Al$_{3}$CuLiNiZr$_{3}$ (P$\bar{6}$2c) / MACE-MPA-0 (machine-learned potential) / atomic volume: 17 Å³ per atom